DFT results

ωB97X-D3(BJ) run on product complex of the gas-phase ligand exchange Pt(CH3)2(cod) + AlH(CH3)2 → PtH(CH3)(cod) + Al(CH3)3, singlet; cod: 1,5-cyclooctadiene finished: Al–C separation for the bond created by the reaction = 1.98 Å, Mayer bond index of the Al-C bond that the reaction creates = 1.01
ωB97X-D3(BJ) run on reactant complex of the gas-phase ligand exchange MoCp(CO)2(NO) + Al(CH3)3 → Mo(CH3)(CO)2(NO) + Al(CH3)2Cp, singlet finished: Al–C separation for the bond created by the reaction = 4.51 Å, Mayer bond index of the Al-C bond that the reaction creates = 0.00